DFT results

KTlBr₂(112̄0) slab (P3̄m1), slab thickness = 9.0 Å by PET-OMat-S (machine-learned potential) → surface energy per unit area 0.14 J/m²
WMoO4 (Cmmm), (010) surface, 10.5 Å film by PBE → surface energy per unit area 1.28 J/m²
Si₂CGe(112̄0) slab (P3m1), slab thickness = 7.1 Å by optB86b-vdW (remark: doubtful: it includes the strain energy of another functional's geometry) → surface energy per unit area 1.03 J/m²
ZrTiSi₂(010) slab (Pmc2₁), slab thickness = 15.5 Å by LDA (remark: doubtful: it includes the strain energy of another functional's geometry) → surface energy per unit area 2.66 J/m²
InAlN₂(112̄0) slab (P3m1), slab thickness = 5.0 Å by PBE → surface energy per unit area 1.46 J/m²
WMnAs(100) slab (P4/nmm), slab thickness = 5.7 Å by MACE-MPA-0 (machine-learned potential) → surface energy per unit area 1.47 J/m²
AgCuAl (I4mm), (100) surface, 14.2 Å film by PBE → surface energy per unit area 1.25 J/m²
RbO₃Cl(112̄0) slab (R3m), slab thickness = 9.1 Å by PBE → surface energy per unit area 0.11 J/m²
SrCaBr₄(112̄0) slab (R3̄m), slab thickness = 5.2 Å by PBE → surface energy per unit area 0.12 J/m²
cadmium antimonide(001) slab (Pbca), slab thickness = 13.1 Å by PBE → surface energy per unit area 0.24 J/m²
MnP-type IrSi (Pnma), (100) surface, 8.3 Å film by rev-vdW-DF2 (remark: doubtful: it includes the strain energy of another functional's geometry) → surface energy per unit area 2.89 J/m²
Te₁₁Se(001) slab (C2), slab thickness = 11.8 Å by LDA (remark: doubtful: it includes the strain energy of another functional's geometry) → surface energy per unit area 0.46 J/m²
LiBO2 (P21/c), (010) surface, 8.7 Å film by r2SCAN → surface energy per unit area 0.71 J/m²
Pt₂GeSi(010) slab (P2₁/m), slab thickness = 3.7 Å by LDA (remark: doubtful: it includes the strain energy of another functional's geometry) → surface energy per unit area 1.24 J/m²
HfTiN(010) slab (Cmmm), slab thickness = 11.3 Å by PET-OMAD-S (machine-learned potential) → surface energy per unit area 2.42 J/m²
TiCo(110) slab (Pm3̄m), slab thickness = 8.3 Å by PBEsol (remark: doubtful) → surface energy per unit area 1.95 J/m²
MgPb(100) slab (Pmma), slab thickness = 10.7 Å by EAM (force field) → surface energy per unit area 0.44 J/m²
YAuPb(110) slab (F4̄3m), slab thickness = 11.9 Å by PBE → surface energy per unit area 1.04 J/m²
Ag₂CuSn(100) slab (Pmn2₁), slab thickness = 6.9 Å by PBEsol → surface energy per unit area 0.85 J/m²
ZrTa₃C₄(010) slab (P2₁/m), slab thickness = 4.8 Å by PBE → surface energy per unit area 3.43 J/m²
MgZnO₂(100) slab (Pmn2₁), slab thickness = 6.6 Å by PBE+D3(BJ) (remark: doubtful: it includes the strain energy of another functional's geometry) → surface energy per unit area 1.55 J/m²
tin monophosphide(100) slab (I4mm), slab thickness = 11.6 Å by PBE → surface energy per unit area 0.51 J/m²
WMoGeSi₃(010) slab (Amm2), slab thickness = 6.8 Å by LDA (remark: doubtful: it includes the strain energy of another functional's geometry) → surface energy per unit area 2.40 J/m²
In₂GaAsSb₂(010) slab (Imm2), slab thickness = 6.7 Å by RPBE → surface energy per unit area 0.38 J/m²
In₂CO(112̄0) slab (P3m1), slab thickness = 5.6 Å by PBE → surface energy per unit area 0.94 J/m²
HgZn5Te6 (Cm), (010) surface, 19.5 Å film by PBEsol+D3 (remark: doubtful: it includes the strain energy of another functional's geometry) → surface energy per unit area 0.50 J/m²
Hf₆Al₂CN(110) slab (C2/m), slab thickness = 12.7 Å by revPBE (remark: doubtful: it includes the strain energy of another functional's geometry) → surface energy per unit area 2.29 J/m²
NaTaN₂(112̄0) slab (R3̄m), slab thickness = 6.2 Å by PBEsol → surface energy per unit area 1.50 J/m²
ZrSiC2 (P63mc), (11-20) surface, 5.0 Å film by PBE → surface energy per unit area 1.44 J/m²
Hf₂TiN₃(101̄0) slab (P3̄m1), slab thickness = 10.8 Å by PET-OMAD-S (machine-learned potential) → surface energy per unit area 2.87 J/m²
PtPdGeSi (P21/m), (001) surface, 6.1 Å film by RPBE (remark: doubtful: it includes the strain energy of another functional's geometry) → surface energy per unit area 0.88 J/m²
Pb6S5Se (C2/m), (010) surface, 18.9 Å film by RPBE (remark: doubtful: it includes the strain energy of another functional's geometry) → surface energy per unit area 0.23 J/m²